DFT results

| Formula | Space group | Case | Method | Remark | Result |
|---|---|---|---|---|---|
| Sc₃Ga₅O₁₂ | P-1, triclinic | - | DFT-r2SCAN | - | crystal density 4.90 g/cm^3; ΔE vs. competing phases 10 meV/atom; cohesive energy 5.76 eV/atom |
| FeNbO₄ | C2/m, monoclinic | - | DFT-HSE06 | - | total magnetic moment per atom 0.00 μB per atom |
| PrTiN₂ | R-3m, rhombohedral | - | DFT-r2SCAN | 4f moments left out | total magnetic moment per atom 0.00 μB per atom |
| AgC3O5N5 | P21/c | - | DFT-HSE06 | - | theoretical minimum direct band gap 2.68 eV; theoretical band gap with SOC 2.66 eV |
| InAsTe₂ | R-3m, rhombohedral | - | r2SCAN+rVV10 | - | elongation of the Wulff shape 1; ECS flatness 1; average surface energy of the equilibrium crystal shape 0.35 J/m2; energy of formation for a particle 5 nanometres in size -0.025 eV/atom; equilibrium crystal shape (ECS) sphericity Ψ 0.96 |
| MgZnGeS4 | I-4 | - | DFT-r2SCAN | - | donor level depth EC − ED (hydrogenic model) 83.7 meV; hydrogenic donor radius 11.0 Å; effective static dielectric constant seen by a point charge 7.9 |
| Hf₂CoIn (210) surface | Fm-3m, cubic | - | r2SCAN+rVV10 | - | E_surf 2.10 J/m2 |
| Li₂Ba₂Se₃ | R-3m, rhombohedral | - | DFT-HSE06 | - | theoretical band-gap energy 3.13 eV |
| Nb₂Mo₂C₃ | C2/m, monoclinic | - | DFT-PBEsol | - | total magnetic moment per atom 0.00 μB per atom |
| PtTe (0001) surface | R-3m, rhombohedral | - | r2SCAN+rVV10 | - | electron work function 4.77 eV |
| SnGe₂O₆ | Ibam, orthorhombic | - | DFT-r2SCAN | - | total magnetic moment per atom 0.00 μB per atom |
| Fe₂IrSi | F-43m, cubic | - | DFT-r2SCAN | - | total magnetic moment per atom 1.28 μB per atom |
| La₄RuAg | F-43m, cubic | - | DFT-r2SCAN | - | E_f -0.26 eV/atom |
| HfNb₂C₃ | P-3m1, trigonal | - | DFT-r2SCAN | - | modulus of elasticity in shear 212 GPa; Young modulus 511 GPa |
| Ca₉Pb₃O₂ | P-3m1, trigonal | - | DFT-r2SCAN | - | crystal density 4.75 g/cm^3; ΔE vs. competing phases 19 meV/atom; cohesive energy 3.74 eV/atom |
| Ho2MgTiO6 | P21/c | - | DFT-r2SCAN | - | bulk modulus 183 GPa |
| CaGeN2 | I-42d | - | DFT-r2SCAN | - | r2SCAN electronic dielectric constant 5.20 |
| rock-salt PbSe | Fm-3m | (110) surface | r2SCAN+rVV10 | - | E_surf 0.48 J/m2 |
| CaPd₂As₂ | I4/mmm, tetragonal | - | DFT-r2SCAN | - | modulus of elasticity in shear 31 GPa; Young modulus 83 GPa |
| Sc₃ZrN₃ | I-43m, cubic | - | DFT-r2SCAN | - | crystal density 4.76 g/cm^3; ΔE vs. competing phases 51 meV/atom; cohesive energy 6.42 eV/atom; DOS(EF) 0.35 per eV per atom |
| PdTiTe₂ | P2₁/c, monoclinic | - | r2SCAN+rVV10 | - | crystal density 6.84 g/cm^3; ΔE vs. competing phases 32 meV/atom; cohesive energy 4.27 eV/atom; DOS(EF) 0.10 per eV per atom |
| L12 CrPt₃ (221) surface | Pm-3m, cubic | - | DFT-r2SCAN | - | electron work function 5.00 eV |
| Hf3ZrN4 | P63/mmc | - | DFT-PBEsol | - | total magnetic moment per atom 0.00 μB per atom |
| CuCd2InS4 | I-4 | - | DFT-HSE06 | - | theoretical band-gap energy 1.50 eV |